{"compound": "Fe2Co3Ge", "space_group": "P-3m1", "method": "r²SCAN", "maximum local magnetic moment [μB]": 3.13, "saturation magnetic polarisation Js [T]": 1.84, "absolute DOS spin polarization at EF [%]": 69, "min(E_non-FM) − EFM [meV per magnetic atom]": 99}
{"compound": "orthorhombic KAuSe", "space_group": "Cmcm", "method": "r2SCAN+rVV10", "K0 [GPa]": 20}
{"compound": "orthorhombic Ba5Sb2O2", "space_group": "Ima2", "system": "(101) face", "method": "r2SCAN+rVV10", "surface energy per unit area [J m-2]": 0.63}
{"compound": "monoclinic thorium tungstate (ThW2O8)", "space_group": "C2/c", "method": "r²SCAN", "volume [Å³ per atom]": 15.4}
{"compound": "rhombohedral FeF3", "space_group": "R-3c", "method": "r²SCAN", "maximum local magnetic moment [μB]": 3.99, "saturation magnetic polarisation Js [T]": 0.00, "min(E_non-FM) − EFM [meV per magnetic atom]": -188, "experimental value": "ordered moment = 4.45 μB (rhombohedral, for Fe, neutron diffraction), saturation magnetisation = 0.00402 T (300 K, weak ferromagnetic moment)"}
{"compound": "Sc2SnSb", "space_group": "R-3m", "method": "r²SCAN", "density [g/cm3]": 5.38, "formation energy with respect to competing phases [meV atom⁻¹]": 123, "DOS at EF [per eV per atom]": 0.45}
{"compound": "orthorhombic Bi2Al4O9", "space_group": "Pbam", "method": "HSE", "calculated direct gap Eg^dir [eV]": 4.10}
{"compound": "orthorhombic barium metatantalate (BaTa2O6)", "space_group": "Pbam", "method": "HSE06, of the electrons alone, at long wavelengths", "double refraction": 0.153, "refractive index (RI)": 2.057}
{"compound": "KLa2NbO6", "space_group": "C2/m", "system": "(112) surface", "method": "r²SCAN", "surface energy per unit area [J m-2]": 0.68}
{"compound": "tetragonal MoPd7", "space_group": "I4/mmm", "method": "r²SCAN", "density [g/cm3]": 11.71, "formation energy with respect to competing phases [meV atom⁻¹]": 35, "cohesive energy Ec [eV atom⁻¹]": 4.35, "DOS at EF [per eV per atom]": 0.78}
{"compound": "defect chalcopyrite HgAl2S4", "system": "(100) face", "method": "r2SCAN+rVV10", "ionisation energy [eV]": 6.69}
{"compound": "hexagonal TbGa3", "space_group": "P6_3/mmc", "system": "(10-11) face", "method": "r²SCAN", "surface energy per unit area [J m-2]": 1.13}
{"compound": "tetragonal CuInSnSe4", "space_group": "I-4", "method": "r2SCAN, Reuss's bound at 300 K", "r2SCAN Reuss-averaged bulk modulus at 300 K [GPa]": 31.6}
{"compound": "hexagonal Y3SnN2", "space_group": "P6_3/mmc", "method": "r²SCAN", "shear modulus [GPa]": 77, "Young's modulus of elasticity [GPa]": 189}
{"compound": "La4Sb2Te", "space_group": "I4/mmm", "method": "r2SCAN+rVV10", "median-to-maximum ratio of the plasma frequencies along the three principal axes": 1, "solar absorptance αs (flat surface) [%]": 58, "daylight transmittance at a film thickness of 10 nm [%]": 43, "plasmonic quality factor −ε1/ε2 at 633 nm": 0.00, "reflectance R at λ = 633 nm [%]": 35, "reflectance difference between polarizations at 633 nm [points]": 2}
{"compound": "wurtsalt ZnZrN2", "system": "(10-11) face", "method": "r2SCAN+rVV10", "remark": "may be polar", "surface energy per unit area [J m-2]": 1.86}